LDA (VWN) gives the (110) facet of Li2PdIn intermetallic (F-43m) (8.9-Å-thick slab) (remark: doubtful: it includes the strain energy of another functional's geometry) a surface energy of 1.06 J m-2.
LDA predicts that the (111) facet of fluorite-type barium chloride (17.1-Å-thick slab) (remark: doubtful: it includes the strain energy of another functional's geometry) has a surface energy of 0.33 J m-2.
LDA gives the (010) facet of magnesium zinc oxide Mg5ZnO6 (Cmmm) (19.0-Å-thick slab) (remark: doubtful: it includes the strain energy of another functional's geometry) a surface energy of 1.30 J m-2.
MACE-MPA-0 (machine-learned potential) predicts that the (100) facet of orthorhombic ruthenium diboride (4.3-Å-thick slab) has a surface energy of 2.41 J m-2.
r2SCAN gives the (110) facet of zincblende aluminum phosphide (F-43m) (3.9-Å-thick slab) a surface energy of 0.83 J m-2.
In experiments on TiO2 (rutile, P42/mnm), the mean surface energy is 2.2 J/m² (calorimetry). PBE+U gives the (001) facet of rutile (titanium dioxide) (7.4-Å-thick slab) (remark: doubtful: it includes the strain energy of another functional's geometry) a surface energy of 1.81 J m-2.
PET-OMat-S (machine-learned potential) gives the (10-10) surface of NiPt (R-3m) (6.3 Å film) a surface energy of 2.10 J m-2.
PBEsol predicts that the (11-20) facet of indium gallium phosphide In2GaP3 (P3m1) (10.1-Å-thick slab) has a surface energy of 0.69 J m-2.
PET-OMAD-S (machine-learned potential) gives the (100) surface of HfTa4C5 (C2/m) (13.7 Å film) a surface energy of 3.88 J m-2.
PET-MAD-S 1.6 (machine-learned potential) gives the (11-20) facet of gallium aluminum antimonide Ga2AlSb3 (P3m1) (6.6-Å-thick slab) a surface energy of 0.62 J m-2.
r2SCAN gives the (11-20) facet of ordered AlP0.5As0.5 (R3m) (5.9-Å-thick slab) (remark: doubtful: it includes the strain energy of another functional's geometry) a surface energy of 1.00 J m-2.
PBEsol predicts that the (110) facet of TiTaRu2 intermetallic (P4/mmm) (4.3-Å-thick slab) has a surface energy of 2.46 J m-2.
SevenNet-0 (machine-learned potential) gives the (001) facet of B20 nickel monosilicide (6.7-Å-thick slab) a surface energy of 0.70 J m-2.
PBEsol predicts that the (001) surface of Co5Ni (P2/m) (12.0 Å film) has a surface energy of 2.58 J m-2.
PBEsol predicts that the (11-20) facet of indium gallium aluminum phosphide InGaAl2P4 (P3m1) (7.8-Å-thick slab) has a surface energy of 0.74 J m-2.
PET-OMat-S (machine-learned potential) predicts that the (100) surface of LaSH (P4/nmm) (16.3 Å film) has a surface energy of 0.94 J m-2.